Simulation summary

compound, symmetry, case, functional, N(E) within ~0.4 eV of E_F [states/eV per atom]
Nb2C, P-3m1, "In substituting for Nb, 1 in 18", r2SCAN+D3(BJ), 0.399